Compound & Space group & System & Functional & Remark & Mean lateral strain ε_lat [%] \\
\hline
Cu3S2Se & P-6m2, hexagonal & +1.2% uniaxial deformation along [0001] & PBEsol & doubtful & -0.192 \\
Cs4SnPI3 & P-6m2 & +1.5% uniaxial strain along [0001] & PBE & - & -0.391 \\
BiCu & P6_3/mmc, hexagonal & +1.2% uniaxial deformation along [1-100] & PBEsol & - & -0.428 \\
In2NSb & R3m, rhombohedral & +0.75% uniaxial deformation along [11-20] & r2SCAN & - & -0.246 \\
AlGaCu2O4 & P-3m1, trigonal & +1% uniaxial deformation along [0001] & PBEsol & - & -0.277 \\
4H-SiC & P63mc & -1% uniaxial strain along [0001] & PBEsol & - & 0.097 \\
delafossite CoPdO2 & - & -1.2% uniaxial deformation along [11-20] & PBE & - & 0.311 \\
Ti3SrBa2O9 & P4/mmm, tetragonal & +0.5% uniaxial deformation along [001] & PBE & - & -0.127 \\
Ba2F2ClI & P4mm & -0.5% uniaxial strain along [110] & PBEsol & - & 0.171 \\
Cd2SSe & P3m1, trigonal & +1% uniaxial deformation along [0001] & PBE & - & -0.300 \\
ScYN2 & P4/mmm, tetragonal & +2% uniaxial deformation along [110] & PBEsol & - & -0.378 \\
Cu2SiO4 & I4_1/amd, tetragonal & +0.75% uniaxial deformation along [001] & PBEsol & doubtful & -0.110 \\